DFT-r2SCAN run on MoCoRh5Al (space group Pmmm) finished: volume per atom = 13.4 Å^3/atom
DFT-r2SCAN run on Ag2Si (space group R-3m) finished: ρ × λ parallel to the c axis = 24.54 10⁻¹⁶ Ω m²